crystal & space group & case & theory & result \\
\hline
HfNb2Si2 & P4/mbm & (101) surface, 10.8 Å film & HSE06 hybrid DFT & average DOS within approximately ±0.2 eV of the Fermi level 0.388 states/eV per atom \\
HgGeF6 & R-3 & neutral Ge-on-Hg antisite, 32-atom cell, from the pure elements & r2SCAN meta-GGA & formation energy E_f -1.1 eV \\
monoclinic CoCu₃Ni₃ & Cm & - & r2SCAN meta-GGA & V/N 11 A^3/atom \\
Fe4CoNi11 & P4/mmm & - & GGA-PBEsol & length of lattice vector a 3.476 Å; c-axis length 14.04 Å \\